1. SiH2(NEt2)2 adsorbed on bare MgO(100), non-dissociative adsorption, θ = 0.57 nm⁻²: r²SCAN+rVV10 shortest bond from adsorbate N to surface Mg 2.43 Å, shortest bond from adsorbate H to surface Mg 2.02 Å, shortest bond from adsorbate Si to surface O 1.73 Å, largest change in Si-N bond length on adsorption 0.096 Å, largest change in Si-H bond length on adsorption 0.070 Å, largest change in C-N bond length on adsorption 0.023 Å